Calculated properties

Q: What does TASK give for vacant O site near the boundary between non-crystalline SiO2 and non-crystalline InGaZnO4 (model 2) (a-InGaZnO4 side, 1.2 Å from interface 1, local coordination 1 In + 2 Zn) (remark: one site in one model; the glass itself may hold the carrier; the defect moves or rebonds away from this site; a nearby site is lower; not converged with the cell's size; a lower structure may be missing; the same calculation in HSE06 missed its lab check)?
A: The (+2/0) charge transition level above the VBM of amorphous InGaZnO4 is 2.16 eV.

Task: estimate the HISS result for an O vacancy with added H near the interface of amorphous Al2O3 on amorphous InGaZnO4 (0.2 Å into the amorphous InGaZnO4 from interface 1) (remark: one site in one model; a metastable level in HSE06; the passivant doesn't stay bonded at the defect; its depth differs with its charge; the same calculation in HSE06 missed its lab check).
Answer: (+2/+1) charge transition level above the VBM of amorphous InGaZnO4 1.67 eV